compound; symmetry; theory; result
ScNi5Al4; P4/mmm, no. 123; DFT-r2SCAN; volume 12 Å³/atom
Li5Mn6O12; P1, no. 1; r2SCAN+U; "electron mass (at 2° from a) 2.2 m_e; electron mass (at 9° from the normal to the ab plane) 15 m_e"
Sc2TiRu2; Cmmm, no. 65; DFT-r2SCAN; "wavelength (dip in reflectance) 460 nm; reflectance (dip in reflectance) 49 %"
SrPtOsO6; P312, no. 149; DFT-r2SCAN; "electron density of states mass 2.7 m_e; effective density of conduction states at 300 K 1.1e+20 per cm³; distance to the next conduction band of its spin 2.16 eV; distance to the conduction bottom of the other spin 0.66 eV; hole mass 5.9 m_e; hole density of states mass 6.6 m_e"
Sb5O6(PO4); P2_12_12_1, no. 19; DFT-r2SCAN; r2SCAN gap without the coupling 3.67 eV
NaAlMo2O8; C2/c; DFT-r2SCAN; "gap slope with pressure 8.1 meV/GPa; computed gap slope with log volume -0.31 eV; computed least direct gap slope with log volume -0.33 eV; hydrostatic bulk modulus 38.3 GPa"
Sc2Ru5ZnSi2; P4/mbm, no. 127; DFT-r2SCAN; "mean Bader charge (Sc) 1.63 e; mean Bader charge (Ru) -0.94 e; mean Bader charge (Zn) 0.17 e; mean Bader charge (Si) 0.62 e"
Dy2ZrS5; Pnma, no. 62; r2SCAN shifted to the HSE06 gap; "refractive index at 589 nm (along a) 3.03; refractive index at 589 nm (along b) 3.13; refractive index at 589 nm (along c) 3.02"